Relaxed structures from a DFT study of atomic N adsorbed on bare monoclinic ZrO2(001)

They can include metastable forms and reference structures, such as a clean host or a free molecule. Learned potentials proposed many of the starting structures, and made any amorphous part.

A slab (NO64Zr32, net moment 1 μB), relaxed in r2SCAN+rVV10 with the first 24 atoms held:
97
Lattice="10.2553 0 0 0 10.4642 0 0 0 27" pbc="T T F"
O 4.068 3.734 5
O 9.196 3.734 5
O 4.068 8.966 5
O 9.196 8.966 5
O 1.314 1.067 5.239
O 6.441 1.067 5.239
O 1.314 6.299 5.239
O 6.441 6.299 5.239
Zr 2.827 5.001 5.897
Zr 7.954 5.001 5.897
Zr 2.827 10.233 5.897
Zr 7.954 10.233 5.897
Zr 0.121 2.426 6.085
Zr 5.249 2.426 6.085
Zr 0.121 7.658 6.085
Zr 5.249 7.658 6.085
O 1.55 3.726 6.686
O 6.678 3.726 6.686
O 1.55 8.959 6.686
O 6.678 8.959 6.686
O 3.697 1.302 6.989
O 8.825 1.302 6.989
O 3.697 6.534 6.989
O 8.825 6.534 6.989
O 3.951 3.991 7.619
O 9.081 3.989 7.614
O 3.955 9.22 7.591
O 9.08 9.219 7.606
O 6.076 6.791 7.946
O 0.935 1.566 7.963
O 6.063 1.567 7.973
O 0.94 6.799 7.961
Zr 2.489 2.829 8.504
Zr 7.616 2.833 8.503
Zr 7.641 8.037 8.5
Zr 2.494 8.07 8.495
Zr 4.813 0.216 8.812
Zr 9.934 0.23 8.816
Zr 4.828 5.469 8.805
Zr 9.953 5.461 8.813
O 1.213 4.144 9.378
O 6.352 4.167 9.357
O 6.331 9.344 9.377
O 1.197 9.379 9.378
O 3.259 1.3 9.712
O 8.359 1.298 9.732
O 8.43 6.534 9.706
O 3.309 6.567 9.702
O 8.726 3.873 10.244
O 3.614 9.13 10.172
O 8.76 9.113 10.216
O 3.597 3.865 10.256
O 0.5 1.078 10.635
O 0.591 6.313 10.646
O 5.733 6.328 10.626
O 5.611 1.022 10.671
Zr 7.213 10.195 11.137
Zr 2.111 10.274 11.141
Zr 2.069 4.951 11.191
Zr 7.212 4.982 11.164
Zr 4.404 7.647 11.433
Zr 4.354 2.376 11.515
Zr 9.456 2.363 11.504
Zr 9.653 7.7 11.507
O 5.907 3.664 12.028
O 0.678 3.763 12.129
O 0.817 9.076 12.143
O 5.798 9.104 12.168
O 7.951 1.214 12.349
O 2.75 1.371 12.308
O 3.091 6.358 12.273
O 8.168 6.476 12.317
O 3.289 9.045 12.786
O 8.324 9.089 12.865
O 3.144 3.911 13.009
O 8.283 3.909 12.976
O 0.032 1.527 13.32
O 5.414 6.763 13.316
O 0.329 6.869 13.337
O 5.225 1.496 13.408
Zr 1.637 2.668 13.827
Zr 6.636 2.921 13.936
Zr 9.532 5.285 13.949
Zr 7.14 7.651 13.877
Zr 4.774 10.082 13.864
Zr 8.954 0.261 14.106
Zr 3.973 5.566 14.05
Zr 1.607 8.438 14.072
O 0.644 4.093 14.817
O 5.426 4.256 14.766
O 2.824 6.974 14.894
O 6.218 9.175 14.85
O 0.043 9.447 14.866
N 2.815 10.359 14.869
O 2.376 1.138 15.029
O 7.763 1.605 14.991
O 8.199 6.358 14.959

A slab (NO64Zr32, net moment 1 μB), relaxed in r2SCAN+rVV10 with the first 24 atoms held:
97
Lattice="10.2553 0 0 0 10.4642 0 0 0 27" pbc="T T F"
O 4.068 3.734 5
O 9.196 3.734 5
O 4.068 8.966 5
O 9.196 8.966 5
O 1.314 1.067 5.239
O 6.441 1.067 5.239
O 1.314 6.299 5.239
O 6.441 6.299 5.239
Zr 2.827 5.001 5.897
Zr 7.954 5.001 5.897
Zr 2.827 10.233 5.897
Zr 7.954 10.233 5.897
Zr 0.121 2.426 6.085
Zr 5.249 2.426 6.085
Zr 0.121 7.658 6.085
Zr 5.249 7.658 6.085
O 1.55 3.726 6.686
O 6.678 3.726 6.686
O 1.55 8.959 6.686
O 6.678 8.959 6.686
O 3.697 1.302 6.989
O 8.825 1.302 6.989
O 3.697 6.534 6.989
O 8.825 6.534 6.989
O 3.95 3.991 7.617
O 9.08 3.988 7.613
O 3.95 9.216 7.605
O 9.076 9.222 7.613
O 6.075 6.793 7.946
O 0.936 1.574 7.963
O 6.067 1.564 7.964
O 0.942 6.802 7.955
Zr 2.49 2.834 8.51
Zr 7.614 2.837 8.502
Zr 7.629 8.05 8.501
Zr 2.484 8.076 8.508
Zr 4.814 0.221 8.808
Zr 9.935 0.24 8.813
Zr 4.817 5.475 8.802
Zr 9.951 5.465 8.806
O 1.214 4.151 9.372
O 6.343 4.172 9.352
O 6.318 9.341 9.386
O 1.21 9.407 9.361
O 3.267 1.304 9.727
O 8.38 1.324 9.728
O 3.296 6.563 9.716
O 8.44 6.562 9.71
O 8.717 3.892 10.244
O 3.612 9.136 10.218
O 8.739 9.129 10.234
O 3.6 3.87 10.253
O 5.64 1.032 10.634
O 0.517 1.085 10.634
O 0.592 6.32 10.616
O 5.718 6.335 10.619
Zr 2.088 4.989 11.174
Zr 7.181 4.97 11.168
Zr 7.183 10.195 11.164
Zr 2.104 10.283 11.163
Zr 4.361 2.352 11.515
Zr 9.473 2.379 11.486
Zr 4.417 7.657 11.464
Zr 9.612 7.669 11.463
O 5.902 3.656 12.034
O 0.683 3.798 12.107
O 0.846 8.984 12.06
O 5.839 9.069 12.208
O 8.032 1.172 12.344
O 2.763 1.372 12.348
O 3.043 6.429 12.311
O 8.161 6.437 12.318
O 3.28 9.074 12.89
O 8.376 9.053 12.928
O 3.154 3.947 12.967
O 8.282 3.853 12.974
O 5.309 1.436 13.292
O 0.1 1.538 13.306
O 5.434 6.699 13.279
O 0.324 6.799 13.293
Zr 1.639 2.76 13.811
Zr 6.656 2.825 13.924
Zr 9.465 5.264 13.941
Zr 7.112 7.659 13.883
Zr 1.641 8.219 13.954
Zr 4.736 10.085 14.012
Zr 9.084 0.227 14.078
Zr 4.033 5.508 14.053
O 0.589 4.11 14.816
O 5.458 4.173 14.759
O 0.311 9.452 14.784
O 2.857 6.857 14.929
O 6.151 9.055 14.933
O 7.829 1.498 14.962
O 8.185 6.368 14.964
N 3.372 0.532 15.215
O 2.565 1.528 15.203

A slab (NO64Zr32, net moment 1 μB), relaxed in r2SCAN+rVV10 with the first 24 atoms held:
97
Lattice="10.2553 0 0 0 10.4642 0 0 0 27" pbc="T T F"
O 4.068 3.734 5
O 9.196 3.734 5
O 4.068 8.966 5
O 9.196 8.966 5
O 1.314 1.067 5.239
O 6.441 1.067 5.239
O 1.314 6.299 5.239
O 6.441 6.299 5.239
Zr 2.827 5.001 5.897
Zr 7.954 5.001 5.897
Zr 2.827 10.233 5.897
Zr 7.954 10.233 5.897
Zr 0.121 2.426 6.085
Zr 5.249 2.426 6.085
Zr 0.121 7.658 6.085
Zr 5.249 7.658 6.085
O 1.55 3.726 6.686
O 6.678 3.726 6.686
O 1.55 8.959 6.686
O 6.678 8.959 6.686
O 3.697 1.302 6.989
O 8.825 1.302 6.989
O 3.697 6.534 6.989
O 8.825 6.534 6.989
O 3.961 3.994 7.583
O 9.081 3.989 7.625
O 3.956 9.216 7.605
O 9.079 9.226 7.614
O 0.931 1.576 7.964
O 6.06 1.583 7.968
O 0.928 6.811 7.982
O 6.056 6.817 7.972
Zr 2.503 2.829 8.48
Zr 7.621 2.834 8.511
Zr 2.495 8.069 8.505
Zr 7.62 8.067 8.504
Zr 4.828 0.219 8.807
Zr 9.929 0.245 8.812
Zr 4.802 5.465 8.804
Zr 9.943 5.461 8.829
O 1.224 4.159 9.342
O 6.374 4.205 9.327
O 1.226 9.417 9.333
O 6.364 9.398 9.35
O 3.277 1.31 9.716
O 8.397 1.328 9.73
O 3.256 6.544 9.748
O 8.393 6.561 9.748
O 3.639 3.886 10.149
O 3.609 9.099 10.225
O 8.74 9.129 10.25
O 8.751 3.905 10.282
O 5.663 1.027 10.63
O 0.535 1.068 10.65
O 0.513 6.263 10.678
O 5.638 6.277 10.663
Zr 2.094 10.232 11.13
Zr 2.1 4.953 11.153
Zr 7.205 5.012 11.151
Zr 7.201 10.224 11.186
Zr 4.419 2.427 11.429
Zr 9.56 2.406 11.521
Zr 4.341 7.586 11.521
Zr 9.54 7.648 11.479
O 6.033 3.612 11.963
O 0.791 8.938 11.998
O 5.872 8.916 12.043
O 0.848 3.671 12.07
O 2.92 1.286 12.331
O 8.068 1.254 12.359
O 2.842 6.442 12.406
O 8.037 6.505 12.402
O 3.334 3.882 12.765
O 3.165 9.186 12.899
O 8.258 9.181 12.984
O 8.316 3.977 13.098
O 5.34 1.518 13.262
O 0.161 1.577 13.374
O 5.216 6.748 13.35
O 0.163 6.819 13.365
Zr 1.908 2.603 13.793
Zr 6.676 2.889 13.916
Zr 6.7 8.012 13.864
Zr 1.563 8.192 13.927
Zr 4.194 0.107 14.02
Zr 9.088 0.309 14.095
Zr 9.078 5.591 14.075
Zr 3.807 5.478 14.167
O 5.418 4.215 14.71
O 0.627 4.24 14.824
O 5.642 9.387 14.802
O 0.319 9.501 14.771
N 1.95 4.414 14.945
O 2.904 1.257 14.952
O 7.843 1.588 14.995
O 7.864 6.74 15.024
O 2.851 7.115 14.976

A slab (NO64Zr32, net moment 1 μB), relaxed in r2SCAN+rVV10 with the first 24 atoms held:
97
Lattice="10.2553 0 0 0 10.4642 0 0 0 27" pbc="T T F"
O 4.068 3.734 5
O 9.196 3.734 5
O 4.068 8.966 5
O 9.196 8.966 5
O 1.314 1.067 5.239
O 6.441 1.067 5.239
O 1.314 6.299 5.239
O 6.441 6.299 5.239
Zr 2.827 5.001 5.897
Zr 7.954 5.001 5.897
Zr 2.827 10.233 5.897
Zr 7.954 10.233 5.897
Zr 0.121 2.426 6.085
Zr 5.249 2.426 6.085
Zr 0.121 7.658 6.085
Zr 5.249 7.658 6.085
O 1.55 3.726 6.686
O 6.678 3.726 6.686
O 1.55 8.959 6.686
O 6.678 8.959 6.686
O 3.697 1.302 6.989
O 8.825 1.302 6.989
O 3.697 6.534 6.989
O 8.825 6.534 6.989
O 3.947 3.992 7.616
O 9.082 3.986 7.607
O 3.951 9.217 7.616
O 9.079 9.226 7.613
O 0.933 1.581 7.967
O 6.063 1.569 7.972
O 0.942 6.805 7.95
O 6.066 6.804 7.958
Zr 2.485 2.841 8.512
Zr 7.619 2.838 8.5
Zr 2.488 8.068 8.51
Zr 7.622 8.062 8.5
Zr 4.814 0.225 8.815
Zr 9.936 0.243 8.816
Zr 4.801 5.479 8.806
Zr 9.949 5.464 8.799
O 6.338 4.173 9.341
O 1.236 9.425 9.342
O 1.218 4.163 9.369
O 6.332 9.368 9.371
O 3.278 1.327 9.74
O 8.4 1.34 9.731
O 3.275 6.56 9.725
O 8.425 6.564 9.713
O 8.722 3.897 10.234
O 8.74 9.136 10.233
O 3.601 3.904 10.252
O 3.632 9.135 10.253
O 0.532 1.076 10.647
O 0.576 6.32 10.59
O 5.678 6.31 10.632
O 5.649 1.023 10.657
Zr 7.179 4.968 11.149
Zr 2.086 5.03 11.177
Zr 2.093 10.243 11.165
Zr 7.181 10.183 11.188
Zr 9.579 7.647 11.442
Zr 4.39 2.389 11.478
Zr 9.491 2.387 11.484
Zr 4.457 7.672 11.51
O 5.931 3.656 12.018
O 0.857 8.892 11.985
O 0.692 3.812 12.079
O 5.995 8.889 12.154
O 8.104 6.441 12.328
O 8.056 1.169 12.364
O 2.829 1.336 12.385
O 2.989 6.518 12.358
O 8.299 3.837 12.962
O 3.159 3.971 12.956
O 8.447 9.054 12.967
O 3.193 9.223 12.959
O 0.286 6.724 13.236
O 0.161 1.541 13.3
O 5.25 1.539 13.29
O 5.412 6.687 13.309
Zr 7.102 7.68 13.838
Zr 1.623 2.828 13.86
Zr 6.719 2.761 13.921
Zr 1.696 8.039 13.877
Zr 9.406 5.266 13.963
Zr 9.185 0.197 14.075
Zr 4.08 5.454 14.084
Zr 3.85 0.377 14.153
O 0.507 9.42 14.706
O 5.533 4.126 14.759
O 0.519 4.136 14.854
O 7.927 1.456 14.964
O 8.161 6.428 14.964
O 2.827 6.707 14.968
O 2.69 1.657 15.074
O 6.184 8.936 15.182
N 5.175 9.727 15.223
